First-principles data

crystal; method; remark; result
amorphous aluminum silicon oxynitride (Al0.7Si0.3O1.1N0.367); r2SCAN with HSE06's shift; a learned potential made the glass; "calculated Tauc gap 5.06 eV; refractive index at 633 nm 1.753"
amorphous Si0.68B0.17La0.15O1.84; r2SCAN; a learned potential made the glass; static dielectric constant ε_0 5.89
amorphous H50C33Si11O6 at 2.115 g/cm³; r2SCAN with HSE06's shift; "a learned potential made the glass; this method failed a lab check: refractive index"; refractive index at 633 nm 2.073
amorphous Hf0.66Ti0.29Zr0.05Ox; r2SCAN; a learned potential made the glass; static dielectric constant ε_0 21.4
amorphous Al0.5Si0.28Y0.12B0.1O1.64; r2SCAN; a learned potential made the glass; static dielectric constant ε_0 8.00
amorphous Si52La40Zr8 oxide; r2SCAN; a learned potential made the glass; static dielectric constant ε_0 13.6
amorphous Si92Ti8 oxide; r2SCAN with HSE06's shift; a learned potential made the glass; "calculated Tauc gap 5.07 eV; refractive index at 633 nm 1.511"
amorphous Co0.8P0.14C0.06; r2SCAN; a learned potential made the glass; "mass density ρ_m 8.138 g/cc; mean coordination 11.6; bond length (mean) 2.454 Å; energy of formation from the elements 0.0301 eV/atom"
amorphous aluminum silicon oxynitride (Al0.5Si0.5O0.857N0.595); r2SCAN; a learned potential made the glass; static dielectric constant ε_0 7.87
amorphous Hf0.59Si0.29Y0.12O1.94; r2SCAN; a learned potential made the glass; static dielectric constant ε_0 13.3
amorphous Te0.42Se0.3As0.2Sn0.08; r2SCAN with HSE06's shift; a learned potential made the glass; refractive index at 1550 nm 3.758
amorphous B0.39Zn0.3Si0.26P0.05O1.53; r2SCAN; a learned potential made the glass; static dielectric constant ε_0 5.93
amorphous Si0.5Y0.32Al0.18O1.75; r2SCAN with HSE06's shift; a learned potential made the glass; "calculated Tauc gap 6.40 eV; refractive index at 633 nm 1.692"
amorphous Zn71W20Si9 oxide; r2SCAN+rVV10; a learned potential made the glass; "mass density ρ_m 5.784 g/cc; E-modulus 77.2 GPa; avg. CN of cations 4.49; bond length (mean) 1.926 Å; energy of formation from the elements -1.95 eV/atom"
amorphous Zr0.5La0.25Ti0.25O1.88; r2SCAN; a learned potential made the glass; static dielectric constant ε_0 26.2
amorphous silicon oxynitride (SiO0.068N1.288); r2SCAN; a learned potential made the glass; static dielectric constant ε_0 8.27
amorphous Ta0.5Nb0.25Ti0.25O2.38; r2SCAN with HSE06's shift; a learned potential made the glass; "calculated Tauc gap 4.34 eV; refractive index at 633 nm 2.177"
amorphous Zn79In11W10 oxide; r2SCAN; a learned potential made the glass; static dielectric constant ε_0 14.3
amorphous carbon-hydrogen (89 at.% C and 11 at.% H, 2.407 g/cc); r2SCAN+rVV10; a learned potential made the glass; "E-modulus 328 GPa; mean coordination 3.22; bond length (mean) 1.456 Å; energy of formation from the elements 0.499 eV/atom; pressure 3.7 GPa"
amorphous Ge0.4Se0.3Ga0.25Te0.05; r2SCAN with HSE06's shift; a learned potential made the glass; refractive index at 1550 nm 3.759
amorphous Al0.72Pb0.28O1.36; r2SCAN; a learned potential made the glass; static dielectric constant ε_0 11.7
amorphous Zn0.65Ge0.25Ga0.1O1.3; r2SCAN; a learned potential made the glass; static dielectric constant ε_0 11.0
amorphous Zr0.65Cu0.35; r2SCAN; a learned potential made the glass; "mass density ρ_m 7.070 g/cc; mean coordination 12.2; bond length (mean) 3.004 Å; energy of formation from the elements -0.00661 eV/atom"
amorphous Te-Ge-Se (30 at.% Ge and 20 at.% Se, balance Te); r2SCAN with HSE06's shift; "a learned potential made the glass; this method failed a lab check: Tauc gap, between like materials"; calculated Tauc gap 0.702 eV